Simulation summary

TiMo2NbTe8 (space group Pmm2); BEEF-vdW; density of states within about 0.4 eV of the Fermi level 0.669 states/eV per atom
Ir6Hf3TiY2 (space group Immm); r2SCAN+SOC; density of states within about 0.4 eV of the Fermi level 0.603 states/eV per atom
Ni4RuCo3Si4 (space group Cm); r²SCAN (remark: doubtful: the cells may be in different spin or electronic states, so their differences needn't come from the stated change); density of states within about 0.4 eV of the Fermi level 0.461 states/eV per atom
MnAg4Sn (space group R3m); r²SCAN; density of states within about 0.4 eV of the Fermi level 0.250 states/eV per atom; largest spin moment on one atom 4.691 μB
Y8C2BiAs3 (space group Amm2); r²SCAN; density of states within about 0.4 eV of the Fermi level 0.663 states/eV per atom
HfMoZr4N6 (space group Pm); r2SCAN+rVV10; density of states within about 0.4 eV of the Fermi level 0.313 states/eV per atom
Ag3ZnCu2Sc6 (space group I4mm); r²SCAN; density of states within about 0.4 eV of the Fermi level 0.787 states/eV per atom; shear modulus (Hill average) 39.33 GPa; Young's modulus (Hill average) 102.9 GPa; elastic constant C11 142.8 GPa; elastic constant C12 52.33 GPa; elastic constant C13 73.87 GPa
CuNiLaNaAs2 (space group P-6m2), -0.8% biaxial strain parallel to (0001); r²SCAN; density of states within about 0.4 eV of the Fermi level 0.475 states/eV per atom; energy relative to the unstrained cell 1.662 meV/atom; mean in-plane stress, positive in tension -1.660 GPa
Lu2La2SiGeO (space group Cmmm); HSE; density of states within about 0.4 eV of the Fermi level 0.596 states/eV per atom
Zr4S2Se5Te (space group P3m1), -0.75% biaxial strain in the (0001) plane; r2SCAN+D3(BJ); density of states within about 0.4 eV of the Fermi level 0.195 states/eV per atom; energy relative to the unstrained cell 1.363 meV/atom; mean in-plane stress, positive in tension -1.042 GPa
Pt12Mo (space group Im-3); HSE; density of states within about 0.4 eV of the Fermi level 0.754 states/eV per atom
PtTiGe (space group P-43m); GGA-PBEsol; density of states within about 0.4 eV of the Fermi level 0.585 states/eV per atom; energy relative to the F-43m order 313.0 meV/atom